Computed values

Task: estimate the r2SCAN on HSE06 geometries result for a germanium vacancy in rutile germanium dioxide (charge -2, spin 1, about Ci symmetry, nucleus: Ge with 6 O at 1.87 to 1.94 Å, 3.27 Å from the atom with the most spin, mean of 2 alike).
Answer: ⁷³Ge quadrupolar coupling constant 16.3 MHz and spin density integrated over the atom's Voronoi cell -0.001 electrons